Calculated properties

a-SiO2 (4.1 OH/nm²), N atom (in a molecule with no bond to the surface; bonded to 2 H and C; accepting an H bond from O) of intact adsorbed aniline, coverage 0.69 × 10¹⁴ cm⁻² by r2SCAN on r2SCAN+rVV10 geometries (remark: one small patch, and a learned potential made the glass; the surface is metastable, as it has a lower form) => N Bader charge (ground state) -1.27 e, N Bader charge (core-hole state, incl. hole charge) -1.26 e, number of electrons gained by the adsorbate on core-hole formation from Bader analysis, which overestimates the charge transfer 0.11
clean (100)-oriented TiN surface, O atom (bonded to Ti of the surface; one of 3 alike) of reacted O3 (split into 3 × O (on Ti)), coverage 0.86 × 10¹⁴ cm⁻² by r2SCAN+rVV10 (remark: other products may be lower) => O–Ti bond length to the surface 1.62 Å, vertical position with respect to the top non-H surface atom prior to adsorption 2.1 Å
clean alpha-Al2O3 (0001), ordered monolayer of the phosphonic acid C18H39O3P (R-PO(OH)2 → RPO3H* + H*, R = octadecyl, H* on a surface anion) by r2SCAN+rVV10 on rev-vdW-DF2 geometries (remark: this kind of calculation missed its lab check; at one density or more, protons moved, so the layer isn't quite the equation's product; at one density or more, includes a rearrangement of the surface) => most stable coverage by energy per molecule (among 2.56, 3.41 and 5.11) 2.56 molecules/nm²
bare W(110) surface, reaction [C2H5S]* + HfCl4 → Cl* + [C2H5S]HfCl3* at a full inhibitor layer of ethanethiol (bound by EtSH → C2H5S* + ½ H2; 6.1 per nm²), less one molecule per cell,, 1.48 nm² supercell, gas pressure 10 Pa by transition-state theory on rev-vdW-DF2//r2SCAN+rVV10 (remark: not checked against measurements; from a constrained structure, not a true saddle; the product can fall back, so it assumes a further step that takes 1 s; the separated products may be too high; the top may be a constrained point on the way into the layer; with estimated vibrations) => log10 of the site-normalised net rate (s⁻¹) at 150 °C, parallel reactions not considered -4.0, log10 of the site-normalised net rate (s⁻¹) at 250 °C, parallel reactions not considered -4.4, log10 of the site-normalised net rate (s⁻¹) at 350 °C, parallel reactions not considered -5.9
CF4 at the mono-H-terminated Si(110) surface, one H per topmost Si, associative (non-dissociative) adsorption at 0.80 nm⁻² by r2SCAN+rVV10 (remark: not checked against measurements) => adsorption energy (negative if bound) -0.15 eV
amorphous InGaZnO4 cooled from the melt at 270 K/ps, O atom (bonded to 3 In and 1 Ga; 3.53 Å from the defect) at interstitial H (charge +1; as a hydroxyl; nearest metals Ga at 2.6 Å, Zn at 2.7 Å, In at 2.7 Å, In at 3.0 Å and In at 3.0 Å) by r2SCAN meta-GGA (remark: such values missed their lab check; a learned potential made the glass; includes a lasting rearrangement of the glass) => ¹⁷O NMR quadrupolar coupling parameter C_Q -2.89 MHz, electric-field-gradient (EFG) asymmetry η 0.44
4H-CSi (space group P63mc), pair made of Al replacing Si and a C monovacancy, 4H polytype, charge 0, spin 1/2, on the hexagonal site of C and the quasi-cubic site of Si, about Cs symmetry, nucleus: Al with 3 C at 1.96 to 1.97 Å, part of the defect, 3.11 Å from the atom with the most spin by PBEsol on HSE06 geometries => ²⁷Al quadrupolar coupling constant 21.0 MHz, net spin within the atom's Voronoi cell 0.029 electrons
AlCl* + * → Al* + Cl* on Mo(110), with * a surface site by harmonic transition-state theory on rev-vdW-DF2 (remark: this method missed its lab check on barriers) => log10 of the rate constant of the forward reaction in s⁻¹ at 200 °C 9.3, log10 of the rate constant of the forward reaction in s⁻¹ at 300 °C 9.8, log10 of the rate constant of the forward reaction in s⁻¹ at 400 °C 10.2, log10 of the reverse rate constant in s⁻¹ at 300 °C, per site at unit coverages 7.6, log10 of the probability of reaction per surface impingement from the gas at 300 °C 0.0